Relaxed structures from a DFT study of an Al vacancy near the interface of pseudomorphic Al0.25Ga0.75N on GaN(0001)

They can include metastable forms and reference structures, such as a clean host or a free molecule. Learned potentials proposed many of the starting structures, and made any amorphous part.

A periodic cell (Al19Ga140N160, charge +2, net moment 1 μB), relaxed in r2SCAN:
319
Lattice="12.7344 0 0 0 11.0283 0 0 0 25.7721" pbc="T T T"
N 0.007 1.843 0.712
N 3.191 1.843 0.661
N 6.373 1.846 0.709
N 9.556 1.842 0.667
N 1.6 4.597 0.708
N 4.785 4.597 0.706
N 7.963 4.598 0.71
N 11.15 4.597 0.713
N 0.007 7.356 0.669
N 3.192 7.358 0.708
N 6.372 7.357 0.662
N 9.556 7.359 0.715
N 1.601 10.113 0.71
N 4.78 10.114 0.71
N 7.966 10.114 0.714
N 11.147 10.112 0.714
Ga 1.604 0.926 1.343
Ga 4.775 0.927 1.344
Ga 7.969 0.927 1.347
Ga 11.143 0.926 1.346
Ga 3.191 3.674 1.344
Ga 9.556 3.674 1.346
Ga 1.594 6.439 1.343
Ga 4.787 6.44 1.343
Ga 7.958 6.44 1.345
Ga 11.154 6.44 1.346
Ga 0.006 9.188 1.345
Ga 6.372 9.188 1.345
Ga 0.007 3.679 1.356
Ga 6.373 3.681 1.358
Ga 3.189 9.194 1.355
Ga 9.556 9.194 1.359
N 1.594 0.92 3.296
N 4.774 0.92 3.296
N 7.96 0.919 3.298
N 11.14 0.92 3.298
N 0 3.676 3.304
N 3.185 3.673 3.295
N 6.367 3.675 3.304
N 9.55 3.673 3.297
N 1.591 6.433 3.296
N 4.778 6.432 3.295
N 7.957 6.433 3.297
N 11.143 6.433 3.298
N 0 9.188 3.297
N 3.184 9.189 3.302
N 6.367 9.186 3.297
N 9.55 9.189 3.306
Ga -0.001 1.836 3.936
Ga 3.183 1.837 3.94
Ga 6.367 1.836 3.938
Ga 9.55 1.837 3.942
Ga 1.592 4.594 3.936
Ga 4.774 4.594 3.938
Ga 7.959 4.594 3.939
Ga 11.141 4.594 3.938
Ga 3.184 7.349 3.936
Ga 9.55 7.349 3.938
Ga -0.001 7.351 3.939
Ga 6.367 7.35 3.941
Ga 1.591 10.108 3.935
Ga 4.776 10.108 3.936
Ga 7.957 10.108 3.938
Ga 11.143 10.109 3.938
N 3.178 1.833 5.894
N 6.362 1.832 5.895
N 9.544 1.833 5.897
N 12.727 1.832 5.893
N 1.586 4.588 5.893
N 4.77 4.589 5.894
N 7.953 4.589 5.895
N 11.134 4.589 5.895
N 3.179 7.345 5.891
N 6.362 7.345 5.896
N 9.544 7.345 5.895
N 12.727 7.346 5.894
N 1.585 10.104 5.89
N 4.771 10.103 5.891
N 7.953 10.104 5.895
N 11.136 10.104 5.894
Ga 1.584 0.913 6.524
Ga 4.769 0.912 6.525
Ga 7.953 0.913 6.53
Ga 11.135 0.913 6.529
Ga 3.177 3.671 6.527
Ga 6.361 3.67 6.529
Ga 9.542 3.671 6.532
Ga 12.726 3.67 6.527
Ga 1.585 6.427 6.523
Ga 4.769 6.426 6.528
Ga 7.953 6.425 6.53
Ga 11.135 6.426 6.529
Ga 3.177 9.184 6.523
Ga 6.361 9.183 6.527
Ga 9.544 9.183 6.529
Ga 12.727 9.184 6.524
N 1.578 0.91 8.483
N 4.765 0.908 8.485
N 7.948 0.909 8.491
N 11.127 0.91 8.489
N 3.172 3.667 8.488
N 6.355 3.664 8.493
N 9.534 3.666 8.495
N 12.717 3.667 8.489
N 1.579 6.423 8.481
N 4.765 6.42 8.489
N 7.948 6.416 8.492
N 11.128 6.421 8.49
N 3.172 9.18 8.484
N 6.357 9.177 8.487
N 9.539 9.176 8.492
N 12.721 9.181 8.483
Ga 3.171 1.826 9.109
Ga 6.354 1.825 9.115
Ga 9.537 1.829 9.122
Ga 12.721 1.827 9.115
Ga 1.577 4.586 9.111
Ga 4.763 4.582 9.12
Ga 7.943 4.581 9.127
Ga 11.125 4.584 9.121
Ga 3.17 7.34 9.108
Ga 6.358 7.339 9.114
Ga 9.536 7.336 9.121
Ga 12.721 7.342 9.11
Ga 1.578 10.1 9.109
Ga 4.765 10.097 9.11
Ga 7.947 10.098 9.116
Ga 11.131 10.099 9.115
N 3.169 1.82 11.07
N 6.35 1.817 11.085
N 9.529 1.83 11.092
N 12.715 1.822 11.079
N 1.57 4.583 11.073
N 4.761 4.576 11.093
N 7.929 4.572 11.105
N 11.111 4.58 11.091
N 3.167 7.334 11.07
N 6.359 7.332 11.079
N 9.527 7.327 11.091
N 12.715 7.338 11.07
N 1.572 10.098 11.072
N 4.764 10.093 11.075
N 7.942 10.097 11.082
N 11.127 10.098 11.079
Ga 1.575 0.906 11.701
Ga 4.757 0.9 11.697
Ga 7.94 0.903 11.708
Ga 11.123 0.907 11.709
Ga 6.34 3.642 11.717
Ga 3.156 3.658 11.695
Ga 9.522 3.664 11.728
Ga 12.712 3.662 11.694
Ga 1.572 6.421 11.7
Ga 4.759 6.424 11.697
Ga 7.937 6.408 11.723
Ga 11.129 6.42 11.708
Ga 3.164 9.175 11.684
Ga 6.353 9.17 11.699
Ga 9.536 9.172 11.693
Ga 12.719 9.175 11.701
N 3.161 9.174 13.637
N 9.536 9.162 13.65
N 1.603 0.927 13.671
N 4.724 0.906 13.676
N 7.967 0.912 13.691
N 11.084 0.929 13.681
N 3.15 3.621 13.657
N 6.32 3.604 13.723
N 9.494 3.639 13.727
N 12.699 3.664 13.651
N 1.542 6.438 13.668
N 4.791 6.44 13.661
N 7.903 6.397 13.724
N 11.156 6.435 13.679
N 6.354 9.128 13.668
N 12.717 9.143 13.668
Al 3.165 1.826 14.252
Ga 6.338 1.76 14.342
Al 9.525 1.824 14.275
Ga 12.715 1.827 14.276
Ga 7.875 4.544 14.314
Ga 1.564 4.583 14.269
Ga 4.734 4.582 14.255
Ga 11.116 4.586 14.283
Ga 3.163 7.34 14.268
Al 6.346 7.332 14.266
Ga 9.538 7.327 14.279
Al 12.72 7.343 14.265
Ga 1.574 10.099 14.27
Ga 4.754 10.072 14.262
Ga 7.947 10.072 14.269
Ga 11.129 10.095 14.271
N 3.222 1.83 16.154
N 9.486 1.837 16.179
N 12.72 1.87 16.241
N 1.528 4.573 16.233
N 4.576 4.726 16.163
N 6.364 7.349 16.171
N 12.722 7.35 16.166
N 3.156 7.415 16.232
N 9.543 7.373 16.247
N 1.611 10.099 16.232
N 4.739 10.074 16.225
N 7.985 10.065 16.233
N 11.104 10.088 16.233
N 11.133 4.572 16.252
N 7.781 4.517 16.459
Ga 1.602 0.918 16.833
Ga 4.856 0.923 16.752
Ga 7.863 0.905 16.769
Ga 11.125 0.907 16.842
Ga 3.146 3.648 16.828
Al 12.721 3.67 16.836
Ga 1.577 6.436 16.833
Ga 4.756 6.5 16.84
Al 3.165 9.208 16.829
Ga 6.356 9.189 16.832
Al 9.558 9.197 16.836
Ga 12.732 9.184 16.838
Ga 9.598 3.616 16.912
Ga 11.152 6.437 16.855
Ga 7.944 6.546 16.907
N 6.673 3.988 17.087
N 6.596 3.922 18.375
N 4.772 0.972 18.732
N 7.99 0.973 18.745
N 0.025 3.683 18.727
N 3.191 9.209 18.722
N 9.569 9.219 18.725
N 11.117 0.95 18.794
N 1.642 0.95 18.787
N 3.206 3.642 18.778
N 9.612 3.646 18.832
N 1.575 6.461 18.793
N 4.832 6.481 18.79
N 7.962 6.523 18.828
N 11.194 6.466 18.808
N 0.011 9.164 18.796
N 6.375 9.171 18.79
Ga 6.378 1.693 19.432
Al 3.195 1.846 19.385
Al 9.572 1.843 19.413
Ga 0.015 1.852 19.407
Ga 1.594 4.608 19.408
Ga 11.21 4.614 19.434
Ga 4.716 4.656 19.365
Ga 8.111 4.692 19.43
Al 0.021 7.369 19.41
Ga 3.179 7.385 19.41
Al 6.38 7.385 19.43
Ga 9.604 7.409 19.434
Ga 1.602 10.121 19.409
Ga 4.772 10.104 19.393
Ga 7.982 10.103 19.399
Ga 11.16 10.123 19.414
N 3.203 1.845 21.268
N 9.563 1.846 21.288
N 6.384 1.905 21.322
N 4.848 4.58 21.292
N 7.947 4.593 21.339
N 0.019 7.363 21.293
N 6.383 7.373 21.299
N 4.757 10.113 21.343
N 8.005 10.112 21.348
N 0.015 1.887 21.357
N 1.583 4.585 21.355
N 11.198 4.59 21.374
N 3.202 7.401 21.355
N 9.572 7.408 21.373
N 1.639 10.101 21.357
N 11.125 10.102 21.362
Ga 1.611 0.931 21.972
Ga 4.767 0.935 21.978
Ga 7.995 0.933 21.984
Ga 11.157 0.931 21.98
Al 0.023 3.683 21.982
Ga 3.203 3.671 21.959
Al 6.392 3.699 21.96
Ga 9.579 3.674 21.983
Ga 1.601 6.448 21.979
Ga 4.8 6.453 21.968
Ga 7.97 6.465 21.986
Ga 11.172 6.453 21.991
Ga 0.015 9.192 21.98
Al 3.196 9.204 21.972
Ga 6.379 9.205 21.979
Al 9.568 9.21 21.983
N 6.381 3.686 23.839
N 1.641 0.949 23.919
N 11.118 0.949 23.925
N 4.756 0.951 23.915
N 8.001 0.951 23.92
N 3.204 3.645 23.904
N 9.562 3.645 23.922
N 0.015 3.684 23.864
N 1.57 6.461 23.923
N 4.823 6.455 23.91
N 7.936 6.461 23.924
N 11.189 6.463 23.932
N 0.011 9.159 23.927
N 3.198 9.199 23.856
N 6.377 9.161 23.921
N 9.558 9.203 23.865
Al 3.195 1.848 24.541
Al 9.563 1.847 24.549
Ga 0.013 1.85 24.54
Ga 6.378 1.856 24.54
Ga 1.603 4.601 24.536
Ga 4.793 4.599 24.536
Ga 7.967 4.601 24.54
Ga 11.162 4.601 24.542
Ga 3.195 7.364 24.535
Al 6.377 7.36 24.543
Ga 9.563 7.368 24.544
Ga 1.608 10.115 24.538
Ga 4.781 10.115 24.54
Ga 7.972 10.115 24.544
Ga 11.15 10.116 24.543
Al 0.013 7.361 24.55

A periodic cell (Al19Ga140N160, charge +2, net moment 1 μB), relaxed in r2SCAN:
319
Lattice="12.7344 0 0 0 11.0283 0 0 0 25.7721" pbc="T T T"
N 0.006 1.836 0.711
N 3.191 1.836 0.657
N 6.372 1.837 0.706
N 9.554 1.834 0.663
N 1.598 4.59 0.705
N 4.784 4.59 0.704
N 7.961 4.589 0.707
N 11.149 4.589 0.709
N 0.006 7.347 0.665
N 3.191 7.349 0.704
N 6.37 7.346 0.658
N 9.553 7.348 0.71
N 1.599 10.105 0.709
N 4.779 10.106 0.705
N 7.964 10.105 0.71
N 11.145 10.103 0.714
Ga 1.603 0.919 1.34
Ga 4.774 0.919 1.34
Ga 7.968 0.918 1.342
Ga 11.141 0.918 1.342
Ga 3.189 3.666 1.34
Ga 9.555 3.666 1.342
Ga 1.592 6.432 1.339
Ga 4.785 6.432 1.341
Ga 7.956 6.431 1.342
Ga 11.151 6.432 1.341
Ga 0.005 9.18 1.343
Ga 6.37 9.18 1.339
Ga 0.005 3.673 1.352
Ga 6.371 3.672 1.355
Ga 3.189 9.187 1.35
Ga 9.553 9.185 1.354
N 1.593 0.921 3.295
N 4.772 0.92 3.294
N 7.958 0.92 3.297
N 11.138 0.92 3.297
N 3.182 3.674 3.294
N 6.365 3.676 3.304
N 9.547 3.674 3.296
N 12.732 3.676 3.303
N 1.588 6.434 3.294
N 4.776 6.434 3.295
N 7.954 6.433 3.296
N 11.141 6.434 3.296
N 3.183 9.19 3.301
N 6.365 9.187 3.294
N 9.547 9.189 3.305
N 12.732 9.188 3.297
Ga 3.182 1.838 3.937
Ga 6.365 1.837 3.936
Ga 9.547 1.838 3.94
Ga 12.732 1.837 3.934
Ga 1.59 4.596 3.933
Ga 4.772 4.596 3.936
Ga 7.957 4.596 3.936
Ga 11.138 4.595 3.935
Ga 3.181 7.352 3.933
Ga 6.364 7.353 3.939
Ga 9.547 7.351 3.936
Ga 12.731 7.352 3.937
Ga 1.589 10.11 3.933
Ga 4.774 10.11 3.935
Ga 7.955 10.11 3.936
Ga 11.14 10.11 3.935
N 3.177 1.841 5.894
N 6.359 1.842 5.896
N 9.541 1.842 5.898
N 12.725 1.841 5.893
N 1.583 4.598 5.892
N 4.766 4.599 5.895
N 7.95 4.599 5.896
N 11.131 4.598 5.894
N 3.175 7.357 5.892
N 6.359 7.357 5.897
N 9.54 7.355 5.895
N 12.724 7.355 5.894
N 1.584 10.114 5.892
N 4.769 10.114 5.894
N 7.949 10.114 5.897
N 11.132 10.113 5.894
Ga 1.583 0.923 6.525
Ga 4.768 0.923 6.528
Ga 7.949 0.923 6.531
Ga 11.133 0.923 6.527
Ga 3.173 3.68 6.525
Ga 6.357 3.68 6.528
Ga 9.539 3.68 6.53
Ga 12.723 3.68 6.524
Ga 1.582 6.438 6.523
Ga 4.766 6.439 6.526
Ga 7.949 6.436 6.53
Ga 11.131 6.436 6.526
Ga 3.176 9.196 6.525
Ga 6.359 9.195 6.531
Ga 9.54 9.193 6.528
Ga 12.725 9.195 6.523
N 1.58 0.929 8.487
N 4.765 0.929 8.493
N 7.943 0.927 8.497
N 11.125 0.926 8.49
N 3.166 3.683 8.487
N 6.35 3.684 8.495
N 9.53 3.682 8.495
N 12.714 3.684 8.489
N 1.576 6.442 8.484
N 4.76 6.444 8.489
N 7.941 6.436 8.495
N 11.123 6.439 8.489
N 3.172 9.202 8.49
N 6.354 9.197 8.497
N 9.533 9.195 8.495
N 12.72 9.199 8.484
Ga 3.171 1.846 9.117
Ga 6.353 1.848 9.124
Ga 9.535 1.845 9.122
Ga 12.72 1.844 9.113
Ga 1.573 4.604 9.11
Ga 4.754 4.606 9.109
Ga 7.94 4.601 9.124
Ga 11.121 4.602 9.118
Ga 3.167 7.362 9.111
Ga 6.352 7.358 9.12
Ga 9.531 7.356 9.121
Ga 12.716 7.361 9.108
Ga 1.575 10.119 9.112
Ga 4.763 10.121 9.12
Ga 7.943 10.119 9.125
Ga 11.128 10.115 9.115
N 9.53 1.847 11.093
N 12.717 1.843 11.078
N 3.174 1.851 11.087
N 6.351 1.86 11.102
N 1.566 4.609 11.077
N 4.741 4.615 11.077
N 7.927 4.598 11.102
N 11.106 4.602 11.088
N 3.161 7.368 11.078
N 6.348 7.358 11.092
N 9.519 7.353 11.093
N 12.707 7.363 11.069
N 1.571 10.124 11.076
N 4.765 10.132 11.092
N 7.937 10.127 11.097
N 11.123 10.115 11.081
Ga 1.577 0.932 11.705
Ga 4.765 0.939 11.722
Ga 7.939 0.935 11.723
Ga 11.127 0.923 11.705
Ga 3.155 3.694 11.7
Ga 6.317 3.702 11.703
Ga 9.52 3.681 11.721
Ga 12.706 3.684 11.689
Ga 4.745 6.448 11.703
Ga 7.933 6.431 11.724
Ga 11.121 6.443 11.707
Ga 1.563 6.45 11.696
Ga 3.165 9.211 11.693
Ga 6.349 9.197 11.714
Ga 9.531 9.196 11.702
Ga 12.717 9.199 11.703
N 12.692 3.685 13.645
N 3.174 9.228 13.649
N 11.098 0.937 13.674
N 1.619 0.959 13.676
N 4.762 0.978 13.721
N 7.955 0.964 13.72
N 9.494 3.646 13.716
N 3.14 3.668 13.677
N 6.266 3.73 13.699
N 7.893 6.415 13.725
N 1.529 6.474 13.661
N 4.762 6.476 13.679
N 11.142 6.458 13.677
N 6.349 9.156 13.689
N 9.523 9.187 13.664
N 12.721 9.169 13.671
Al 9.549 1.832 14.279
Ga 12.722 1.847 14.274
Al 3.174 1.867 14.264
Ga 6.364 1.92 14.296
Ga 1.538 4.623 14.262
Ga 7.879 4.553 14.296
Ga 11.108 4.605 14.279
Ga 9.519 7.342 14.288
Ga 3.138 7.393 14.265
Al 6.334 7.351 14.27
Al 12.704 7.368 14.263
Ga 1.575 10.132 14.278
Ga 4.769 10.135 14.284
Ga 7.937 10.113 14.283
Ga 11.127 10.107 14.28
Ga 4.673 4.654 14.351
N 9.594 1.801 16.174
N 0.01 1.878 16.235
N 3.224 1.917 16.161
N 1.522 4.61 16.221
N 11.14 4.572 16.243
N 6.312 7.302 16.168
N 3.148 7.434 16.223
N 12.698 7.362 16.16
N 1.626 10.124 16.239
N 7.968 10.085 16.247
N 11.097 10.063 16.241
N 9.48 7.32 16.254
N 4.771 10.171 16.251
N 6.516 2.143 16.397
N 7.757 4.309 16.398
Ga 1.614 0.955 16.842
Al 12.73 3.676 16.837
Ga 3.202 3.785 16.762
Ga 4.688 6.375 16.766
Ga 1.553 6.467 16.829
Ga 0.004 9.189 16.844
Al 3.187 9.232 16.836
Al 9.538 9.154 16.842
Ga 8.067 0.883 16.887
Ga 11.182 0.883 16.853
Ga 4.761 1.004 16.883
Ga 9.615 3.584 16.887
Ga 7.867 6.408 16.887
Ga 11.129 6.431 16.853
Ga 6.345 9.174 16.853
N 6.756 3.444 17
N 6.533 3.575 18.408
N 3.222 3.642 18.726
N 0.025 3.666 18.723
N 4.82 6.422 18.729
N 3.202 9.19 18.721
N 9.564 9.164 18.727
N 1.654 0.941 18.79
N 4.77 0.939 18.802
N 8.044 0.898 18.811
N 11.142 0.917 18.801
N 9.603 3.603 18.812
N 7.93 6.425 18.806
N 11.186 6.44 18.801
N 1.567 6.451 18.782
N 0.018 9.146 18.795
N 6.375 9.131 18.796
Ga 4.764 4.603 19.335
Ga 0.026 1.836 19.414
Al 3.201 1.843 19.393
Ga 6.416 1.769 19.38
Al 9.598 1.805 19.436
Ga 1.602 4.596 19.389
Ga 8.039 4.583 19.38
Ga 11.194 4.588 19.424
Al 0.012 7.35 19.407
Al 6.367 7.333 19.396
Ga 9.572 7.345 19.419
Ga 3.184 7.356 19.388
Ga 1.611 10.105 19.407
Ga 4.78 10.088 19.413
Ga 7.985 10.059 19.424
Ga 11.155 10.086 19.416
N 3.202 1.837 21.27
N 9.575 1.821 21.303
N 6.393 1.878 21.311
N 1.585 4.566 21.338
N 4.854 4.551 21.276
N 7.936 4.551 21.312
N 0.014 7.342 21.289
N 6.375 7.339 21.272
N 3.205 7.377 21.337
N 0.019 1.866 21.36
N 11.195 4.566 21.365
N 9.56 7.374 21.36
N 1.641 10.083 21.355
N 4.759 10.086 21.354
N 8.003 10.074 21.364
N 11.122 10.075 21.363
Ga 1.617 0.915 21.972
Ga 4.783 0.92 21.96
Ga 7.987 0.908 21.974
Ga 11.162 0.905 21.986
Al 0.024 3.666 21.974
Ga 3.206 3.659 21.954
Al 6.39 3.662 21.957
Ga 9.573 3.652 21.974
Ga 1.601 6.429 21.967
Ga 4.798 6.422 21.954
Ga 7.959 6.423 21.962
Ga 11.166 6.429 21.981
Ga 0.016 9.173 21.977
Al 3.198 9.181 21.968
Ga 6.377 9.169 21.976
Al 9.565 9.176 21.982
N 6.378 3.668 23.838
N 1.642 0.933 23.919
N 4.756 0.935 23.906
N 8.001 0.932 23.916
N 11.121 0.931 23.929
N 3.203 3.633 23.9
N 9.559 3.63 23.917
N 0.015 3.67 23.858
N 1.569 6.446 23.914
N 4.82 6.437 23.9
N 7.931 6.439 23.908
N 11.187 6.446 23.925
N 0.012 9.144 23.924
N 6.376 9.138 23.919
N 3.195 9.181 23.853
N 9.56 9.181 23.865
Ga 0.014 1.836 24.538
Al 3.198 1.834 24.535
Ga 6.378 1.837 24.534
Al 9.561 1.83 24.542
Ga 1.603 4.587 24.53
Ga 4.793 4.584 24.532
Ga 7.964 4.584 24.534
Ga 11.159 4.586 24.535
Al 0.011 7.346 24.543
Ga 3.195 7.348 24.529
Al 6.375 7.34 24.536
Ga 9.558 7.347 24.536
Ga 1.608 10.1 24.534
Ga 4.781 10.101 24.53
Ga 7.971 10.097 24.537
Ga 11.149 10.098 24.541

A periodic cell (Al19Ga140N160, charge +2, net moment 1 μB), relaxed in r2SCAN:
319
Lattice="12.7344 0 0 0 11.0283 0 0 0 25.7721" pbc="T T T"
N -0.001 1.847 0.709
N 3.185 1.847 0.658
N 9.547 1.847 0.658
N 6.366 1.85 0.705
N 1.591 4.601 0.708
N 4.777 4.602 0.706
N 7.955 4.602 0.706
N 11.142 4.601 0.708
N -0.001 7.36 0.668
N 3.184 7.363 0.709
N 6.366 7.361 0.66
N 9.548 7.363 0.709
N 1.593 10.117 0.71
N 4.773 10.12 0.707
N 7.959 10.12 0.707
N 11.139 10.117 0.71
Ga 1.597 0.93 1.34
Ga 4.769 0.931 1.341
Ga 7.963 0.931 1.341
Ga 11.135 0.93 1.34
Ga 3.183 3.677 1.341
Ga 9.549 3.677 1.341
Ga 1.586 6.443 1.342
Ga 4.78 6.444 1.341
Ga 7.952 6.444 1.341
Ga 11.146 6.443 1.342
Ga -0.001 9.192 1.343
Ga 6.366 9.193 1.339
Ga -0.001 3.683 1.352
Ga 6.366 3.684 1.354
Ga 3.183 9.199 1.353
Ga 9.549 9.199 1.353
N 1.593 0.921 3.295
N 4.773 0.921 3.295
N 7.959 0.921 3.295
N 11.139 0.921 3.295
N 3.183 3.674 3.295
N 6.366 3.676 3.303
N 9.549 3.674 3.295
N 12.733 3.677 3.303
N 1.589 6.434 3.297
N 4.776 6.434 3.295
N 7.955 6.434 3.295
N 11.143 6.434 3.296
N -0.001 9.188 3.297
N 3.183 9.19 3.303
N 6.366 9.188 3.294
N 9.549 9.19 3.303
Ga -0.001 1.837 3.935
Ga 3.182 1.838 3.938
Ga 6.366 1.837 3.936
Ga 9.55 1.838 3.938
Ga 1.592 4.595 3.936
Ga 4.773 4.595 3.936
Ga 7.959 4.595 3.936
Ga 11.141 4.595 3.936
Ga -0.001 7.351 3.938
Ga 3.183 7.35 3.935
Ga 6.366 7.351 3.938
Ga 9.549 7.35 3.935
Ga 1.59 10.11 3.934
Ga 4.775 10.109 3.934
Ga 7.957 10.109 3.934
Ga 11.142 10.11 3.934
N -0.001 1.831 5.895
N 3.182 1.831 5.896
N 6.366 1.829 5.895
N 9.55 1.831 5.896
N 1.591 4.587 5.895
N 4.774 4.587 5.895
N 7.958 4.587 5.895
N 11.141 4.587 5.895
N -0.001 7.343 5.896
N 3.183 7.342 5.894
N 6.366 7.343 5.896
N 9.549 7.342 5.894
N 1.591 10.102 5.893
N 4.775 10.101 5.893
N 7.957 10.101 5.893
N 11.141 10.102 5.893
Ga 1.59 0.911 6.527
Ga 4.773 0.91 6.525
Ga 7.959 0.91 6.525
Ga 11.142 0.911 6.527
Ga 3.183 3.668 6.529
Ga 6.366 3.667 6.527
Ga 9.549 3.668 6.529
Ga 12.733 3.668 6.529
Ga 1.591 6.423 6.528
Ga 4.774 6.423 6.528
Ga 7.958 6.423 6.528
Ga 11.141 6.423 6.528
Ga -0.001 9.182 6.524
Ga 3.182 9.18 6.525
Ga 6.366 9.181 6.526
Ga 9.55 9.18 6.525
N 1.591 0.906 8.491
N 4.772 0.903 8.488
N 7.96 0.903 8.488
N 11.14 0.906 8.491
N 3.184 3.662 8.494
N 6.366 3.659 8.494
N 9.547 3.662 8.494
N 12.733 3.663 8.496
N 1.591 6.416 8.492
N 4.775 6.413 8.493
N 7.957 6.413 8.493
N 11.14 6.416 8.492
N 3.181 9.171 8.49
N 6.366 9.171 8.489
N 9.55 9.171 8.49
N 12.733 9.175 8.486
Ga -0.001 1.822 9.119
Ga 3.183 1.824 9.119
Ga 6.366 1.816 9.108
Ga 9.549 1.824 9.119
Ga 1.593 4.579 9.123
Ga 4.776 4.577 9.123
Ga 7.956 4.577 9.123
Ga 11.139 4.579 9.123
Ga -0.001 7.337 9.113
Ga 3.184 7.332 9.118
Ga 6.366 7.332 9.117
Ga 9.548 7.332 9.118
Ga 1.589 10.095 9.113
Ga 4.774 10.092 9.111
Ga 7.958 10.092 9.111
Ga 11.143 10.095 9.113
N -0.001 1.817 11.086
N 3.187 1.823 11.09
N 6.366 1.801 11.076
N 9.545 1.823 11.09
N 1.599 4.572 11.096
N 4.784 4.566 11.101
N 7.948 4.566 11.101
N 11.133 4.572 11.096
N -0.001 7.331 11.075
N 3.189 7.319 11.088
N 6.366 7.322 11.087
N 9.543 7.319 11.088
N 1.589 10.091 11.079
N 4.775 10.085 11.077
N 7.957 10.085 11.077
N 11.143 10.091 11.079
Ga 1.592 0.9 11.708
Ga 4.775 0.891 11.701
Ga 7.956 0.891 11.701
Ga 11.139 0.9 11.708
Ga 6.366 3.622 11.702
Ga 3.191 3.658 11.724
Ga 9.541 3.658 11.724
Ga 12.733 3.656 11.707
Ga 1.587 6.413 11.71
Ga 4.779 6.403 11.719
Ga 7.953 6.403 11.719
Ga 11.144 6.413 11.71
Ga 3.18 9.164 11.689
Ga 6.366 9.164 11.696
Ga 9.552 9.164 11.689
Ga 12.733 9.169 11.704
N 3.178 9.153 13.645
N 9.553 9.153 13.645
N 1.628 0.924 13.68
N 4.743 0.894 13.678
N 7.988 0.894 13.678
N 11.103 0.924 13.68
N 3.219 3.635 13.725
N 6.366 3.564 13.697
N 9.513 3.635 13.725
N 12.733 3.663 13.669
N 1.559 6.427 13.68
N 4.816 6.397 13.713
N 7.915 6.397 13.713
N 11.172 6.428 13.68
N 6.366 9.121 13.661
N 12.733 9.136 13.672
Al 3.194 1.816 14.265
Al 9.538 1.816 14.266
Ga 12.733 1.819 14.282
Ga 4.843 4.545 14.295
Ga 7.889 4.545 14.295
Ga 1.6 4.58 14.29
Ga 11.132 4.58 14.29
Al -0.001 7.335 14.271
Ga 3.179 7.32 14.279
Al 6.366 7.336 14.272
Ga 9.552 7.32 14.279
Ga 1.591 10.089 14.273
Ga 4.768 10.061 14.264
Ga 7.964 10.061 14.264
Ga 11.141 10.089 14.273
Ga 6.366 1.727 14.355
N 3.248 1.833 16.162
N 9.484 1.832 16.162
N -0.001 1.866 16.242
N -0.001 7.334 16.171
N 3.193 7.362 16.243
N 6.366 7.382 16.166
N 9.539 7.363 16.243
N 1.625 10.084 16.233
N 4.74 10.063 16.223
N 7.992 10.063 16.223
N 11.108 10.085 16.233
N 1.617 4.557 16.256
N 11.115 4.558 16.256
N 5.115 4.559 16.396
N 7.616 4.559 16.396
Ga 1.609 0.911 16.84
Ga 4.861 0.899 16.765
Ga 7.872 0.899 16.765
Ga 11.124 0.911 16.84
Al 12.733 3.667 16.84
Ga -0.001 9.178 16.843
Al 3.176 9.188 16.837
Ga 6.366 9.205 16.841
Al 9.556 9.189 16.837
Ga 3.223 3.617 16.885
Ga 9.508 3.617 16.885
Ga 1.587 6.428 16.857
Ga 11.145 6.428 16.857
Ga 4.808 6.526 16.885
Ga 7.924 6.526 16.884
N 6.366 4.124 16.999
N 6.366 3.867 18.408
N 4.759 0.977 18.728
N 7.973 0.977 18.729
N 12.733 3.693 18.724
N 3.182 9.218 18.723
N 9.55 9.218 18.723
N 1.631 0.958 18.787
N 11.101 0.959 18.787
N 3.192 3.66 18.803
N 9.54 3.66 18.803
N 1.559 6.469 18.804
N 4.806 6.512 18.81
N 7.926 6.512 18.81
N 11.173 6.469 18.804
N -0.001 9.169 18.795
N 6.366 9.184 18.79
Ga 6.366 1.834 19.333
Ga -0.001 1.859 19.405
Al 3.187 1.852 19.392
Al 9.545 1.852 19.392
Ga 1.573 4.614 19.416
Ga 11.159 4.614 19.415
Ga 4.738 4.668 19.378
Ga 7.994 4.668 19.378
Al -0.001 7.372 19.413
Ga 3.162 7.4 19.425
Al 6.366 7.402 19.434
Ga 9.57 7.4 19.425
Ga 1.592 10.127 19.41
Ga 4.768 10.129 19.396
Ga 7.964 10.129 19.396
Ga 11.14 10.127 19.41
N 3.186 1.856 21.27
N 6.366 1.931 21.276
N 9.546 1.856 21.27
N 4.821 4.598 21.31
N 7.911 4.598 21.31
N -0.001 7.37 21.293
N 6.366 7.384 21.301
N 4.743 10.123 21.343
N 7.989 10.124 21.343
N -0.001 1.893 21.352
N 1.56 4.593 21.358
N 11.172 4.594 21.358
N 3.183 7.413 21.365
N 9.55 7.413 21.365
N 1.623 10.11 21.357
N 11.109 10.11 21.357
Ga 1.597 0.941 21.971
Ga 11.135 0.94 21.971
Ga 4.769 0.954 21.955
Ga 7.963 0.954 21.955
Al -0.001 3.691 21.975
Ga 3.185 3.684 21.96
Al 6.366 3.706 21.956
Ga 9.547 3.684 21.96
Ga 1.582 6.457 21.981
Ga 4.782 6.464 21.973
Ga 7.95 6.464 21.973
Ga 11.15 6.457 21.981
Ga -0.001 9.201 21.978
Al 3.183 9.217 21.974
Ga 6.366 9.217 21.976
Al 9.549 9.217 21.974
N 6.366 3.692 23.837
N 1.628 0.956 23.917
N 4.747 0.961 23.901
N 7.985 0.961 23.901
N 11.104 0.956 23.917
N -0.001 3.691 23.859
N 3.188 3.653 23.907
N 9.544 3.653 23.907
N 1.557 6.468 23.925
N 4.809 6.465 23.915
N 7.923 6.465 23.915
N 11.175 6.468 23.925
N -0.001 9.166 23.925
N 3.186 9.209 23.858
N 6.366 9.169 23.919
N 9.546 9.209 23.858
Ga -0.001 1.857 24.535
Al 3.185 1.854 24.535
Ga 6.366 1.862 24.533
Al 9.547 1.854 24.535
Ga 1.588 4.606 24.533
Ga 4.78 4.607 24.533
Ga 7.953 4.606 24.533
Ga 11.144 4.606 24.533
Al -0.001 7.367 24.547
Ga 3.183 7.373 24.535
Al 6.366 7.367 24.539
Ga 9.549 7.373 24.535
Ga 1.595 10.123 24.536
Ga 4.771 10.127 24.533
Ga 7.961 10.127 24.533
Ga 11.137 10.123 24.536
